Computed values

formula	symmetry	method	magnetic moment per atom [μB/atom]
Tc2FeAl	Fm-3m	PBE	0.00
KCuTe	P63/mmc	HSE06	0.00
HgC2H6	Pnnm	r2SCAN+D3	0.00
WNi3	Pmmn	r2SCAN	0.00